First-principles data

wurtzite gallium mononitride, Ti in an interstitial position (Tiᵢ), charge +1, spin 3/2, about C3v symmetry, nucleus: Ga with 4 N at 1.94 to 1.95 Å, 5.63 Å from the atom with the most spin, mean of 3 alike | HSE06 (remark: the ground state is unsure; the isotropic part lacks core polarization) | gallium-69 contact hyperfine constant: 2.89 MHz | anisotropic part (A∥ − a_iso)/2 of the ⁶⁹Ga hyperfine interaction: 0.14 MHz
BN in F-43m, vanadium (V, which isn't a vacancy) on B's site, in its lowest form at each charge | DD-r2SCAN (remark: not checked against measurements) | lowest eigenvalue of the elastic dipole tensor in charge state +1, with the Fermi level at the VBM (positive for lattice expansion): 24.6 eV | P_2 (principal elastic dipole components ordered P_1 ≤ P_2 ≤ P_3, positive = expansive), q = +1, E_F = E_VBM: 24.6 eV | highest principal component of the elastic dipole tensor, P_max (charge state +1, Fermi level at the valence band maximum, positive for expansion of the host): 29.0 eV
gaseous CoCp(CO)(PH3)⁻, doublet, anion of: carbonyl(cyclopentadienyl)(phosphine)cobalt | ωB97X-D3(BJ) | sum of Hirshfeld spin populations on C and O of the carbonyl ligand: -0.27 | Hirshfeld spin population summed over the atoms of the phosphine ligand: -0.03
c-diindium trioxide, Cl in an interstitial position (Clᵢ), ground-state configuration along the migration path | PBEsol (remark: a rival form or path lies close; not checked against measurements) | lowest eigenvalue of the elastic dipole tensor in charge state +1, with the Fermi level at the VBM (positive for lattice expansion): 14.3 eV | P_2 (principal elastic dipole components ordered P_1 ≤ P_2 ≤ P_3, positive = expansive), q = +1, E_F = E_VBM: 19.7 eV | highest principal component of the elastic dipole tensor, P_max (charge state +1, Fermi level at the valence band maximum, positive for expansion of the host): 27.1 eV
CHCCHC* → CCHC* + CH* on Ir(111) | harmonic transition-state theory on r2SCAN+rVV10//rev-vdW-DF2 (remark: the same calculation in rev-vdW-DF2 missed its lab check on barriers; a much lower path may exist) | base-10 logarithm of the forward reaction rate constant in s⁻¹ at 200 °C: -0.9 | base-10 logarithm of the forward reaction rate constant in s⁻¹ at 300 °C: 1.5 | base-10 logarithm of the forward reaction rate constant in s⁻¹ at 400 °C: 3.2 | log10 of the backward rate constant in site⁻¹ s⁻¹ at 300 °C and unit coverages: 0.4
gas-phase ion-pair formation e⁻ + InMe3(C2H4) → InMe3⁻ + C2H4⁺ + e⁻ | B2GP-PLYP-D3(BJ)//ωB97X-D3(BJ) (remark: not checked against measurements) | thermodynamic threshold (T = 0 K): 10.36 eV
amorphous mixed oxide of indium, gallium and zinc in the atomic proportions 2:1:1, O atom (neighbours Ga at 1.83 Å (which has 4 O), Ga at 1.92 Å (4 O), Zn at 2.02 Å (4 O), Zn at 2.03 Å (4 O); 2.63 Å from the defect) at an O vacancy holding two H (charge 0; as two H on metals; the missing O was bonded to 2 Ga and 1 Zn; nearest metals Ga at 1.9 Å, Zn at 1.9 Å, Ga at 2.2 Å, Ga at 2.8 Å and In at 3.6 Å) | r²SCAN (remark: not checked against measurements; a learned potential made the glass; includes a lasting rearrangement of the glass; with the core hole its sign may differ) | initial-state ΔBE(O 1s) vs. the O mean in the defect-free film: -0.15 eV | ΔE_B(O 1s, initial state) with respect to the same site in the defect-free cell: -0.64 eV
Ge–Ge oxidation in GeH₂F–GeH₃ (Ge cluster model) by HO₂⁻(aq), stepwise oxidative pathway, 1 M etchant, 3 added explicit waters | LC-ωPBE-D3(BJ)/SMD//B3LYP-D4 (remark: this method missed its lab check) | ΔG_RC relative to isolated reactants (T = 25 °C): 22.2 kJ mol⁻¹ | free energy of TS1 with respect to the isolated reactants at 25 °C (Ge–O formation with 2 H transfers): 27.9 kJ mol⁻¹ | Gibbs free energy of the intermediate (adduct) relative to the separated reactants at 25 °C: -9.9 kJ mol⁻¹ | Gibbs energy at 25 °C of the 2nd TS (forming bond Ge–O, breaking bonds Ge–Ge and O–O) minus that of the separated reactants: 106.7 kJ mol⁻¹ | relative Gibbs energy of the post-reaction complex (25 °C, separated reactants as zero): -372.1 kJ mol⁻¹
B substituting for Si at the coincidence interface of Si-terminated CoSi2(111) with Ru(0001), one solute atom per 0.86 nm², matched at 7:13 surface cells, rotated by 5.2°, Ru strained by 2% and 2% | r²SCAN (remark: not checked against measurements; an idealized interface, with no sites tried inside the Ru) | min E_seg vs. substitutional solute in bulk CoSi₂ (E_seg < 0: segregation favored): -1.11 eV
Co–As pair (neutral atoms, isolated), for the lowest state found, signed by the polarity of the arsenic end | scalar-relativistic r2SCAN | μ(R = 0.25 Å): -0.68 D | μ(R = 0.3 Å): 0.78 D | μ(R = 0.35 Å): 0.48 D | μ(R = 0.4 Å): 0.47 D | μ(R = 0.45 Å): 2.98 D | μ(R = 0.5 Å): 2.69 D
aqueous cleavage of the Si-P bond of SiH2(OH)-PH2 (a cluster model of phosphorus-doped silicon) by HF, 3 additional explicit water molecules, 1 M etchant, associative mechanism | r2SCAN-D4/SMD//B3LYP-D4 (remark: this method missed its lab check; the change with temperature is unreliable) | base-10 logarithm of the per-bond Eyring rate in s⁻¹ at 80 °C and an etchant concentration of 1 mol L⁻¹: 4.4
antipolar orthorhombic (Pbca) HfO2 with Al on 6.25% of the cation sites and compensating vacancies on 1.56% of the O sites, clamped to the polar phase's (001) plane at +2% biaxial strain, in its own lowest orientation, one quasi-random Hf30Al2O63 cell | LDA (remark: not checked against measurements) | shortest pseudocubic lattice parameter: 4.856 angstrom | intermediate-length cell edge in the pseudocubic setting: 5.058 angstrom | longest pseudocubic lattice parameter: 5.270 angstrom
ZnInGaO₄ (IGZO) in R3m, substitutional Sb on the Ga site (Sb_Ga), ordered cell, neutral defect density 1e20 cm⁻³ | HSE06 (partly with r2SCAN force constants) + T-matrix and Boltzmann transport (remark: the same calculation in r2SCAN missed its lab check; the real, disordered material conducts heat much less well) | mean phonon-defect scattering rate at 0.5 THz (mass perturbation only): 0.0030 ns⁻¹ | mean phonon-defect scattering rate at 1 THz (mass perturbation only): 0.049 ns⁻¹ | mean phonon-defect scattering rate at 1.5 THz (mass perturbation only): 0.28 ns⁻¹ | mean phonon-defect scattering rate at 2 THz (mass perturbation only): 0.97 ns⁻¹ | mean phonon-defect scattering rate at 3 THz (mass perturbation only): 1.9 ns⁻¹ | mean phonon-defect scattering rate at 4 THz (mass perturbation only): 24 ns⁻¹
an isolated pair of neutral Ga and Rh atoms, lowest electronic state found, head-on collision, by centre-of-mass energy | scalar-relativistic r2SCAN (remark: not checked against measurements) | apsis of the collision at 1000 eV: 0.617 angstrom | apsis of the collision at 3000 eV: 0.4466 angstrom
aqueous conversion of [In(H2NSO3)(H2O)5]²⁺ (octahedral, singlet, ligand bound by 1 amide N) to [In(H2NSO3)(H2O)6]²⁺ (pentagonal bipyramidal, singlet, ligand bound by 1 amide N), balanced by liquid water; ligand, in any protonation state: sulfamate | r2SCAN-D4/SMD//B3LYP-D4 with no outer waters (remark: not checked against measurements) | ΔG⦵ at 25 °C: 16.3 kJ mol⁻¹
Na₂Si₂O₅ with an amorphous structure, reaction Na-O + H2O → Na-OH + H-O of one molecule with one Na-O bond, 3 typical bonds, averaged | r2SCAN on r2SCAN+rVV10 geometries (remark: the same calculation in r2SCAN+rVV10 missed its lab check on reaction energies; a learned potential made the glass; the search is unsure in glasses with a metal; many such bonds gave no path; at some sites the attacked bond doesn't fully break) | E(product) − E(empty glass) − E(free molecule): 0.46 eV